{"compound": "Fe3MnTi2", "space_group": "P63/mmc", "method": "r2SCAN", "mass density [g/cm³]": 6.52, "energy relative to competing phases [meV/atom]": 18, "cohesive energy [eV per atom]": 4.61, "density of states at the Fermi energy [per eV per atom]": 0.47}
{"compound": "CoPtO2", "space_group": "R-3m", "method": "r2SCAN", "average volume per atom [Å^3/atom]": 10.2}